Simulation summary

Calculations on Ni₃Fe [C2/m] with WC yield a magnetic moment of 1.11 μB per atom. Measurements on Ni3Fe (Cu3Au type, Pm-3m) find a saturation moment per atom of 1.2 μB (ordered, approximate).
Calculations on Mn₂NiZnAl₄ [Pmmm] with DFT (r2SCAN) yield a magnetic moment of 0.70 μB per atom.
Calculations on BaSrRu₂O₆ [P4/mmm] (-4.5% biaxial strain in the (001) plane, other dimensions held) with DFT-LDA (remark: doubtful) yield a magnetic moment of 0.00 μB per atom.
Calculations on a 2D form of Fe₂S₂Se with WC (remark: not the ground state; doubtful) yield a magnetic moment of 0.33 μB per atom.
Calculations on Ni₂PBr [P6̄m2] with rev-vdW-DF2 yield a magnetic moment of 0.18 μB per atom.
With PW91, we obtain for K₂NiO₂ [I4/mmm] (-2.4% biaxial strain in the (001) plane) a magnetic moment of 0.40 μB per atom.
Calculations on W₂Mn₃Si [P6₃/mmc] (spins ferromagnetic) with AM05 yield a magnetic moment of 0.64 μB per atom.
With LDA+U, we obtain for eskolaite (chromium(III) oxide) a magnetic moment of 0.00 μB per atom.